Calculated properties

Compound & Symmetry & Case & Theory & Harmonic mean of the directional hole effective masses [mₑ] \\
\hline
orthorhombic BiLi9Sb2 & Immm, no. 71 & (001) biaxial strain, ε = -0.75% & mTASK & 0.311 \\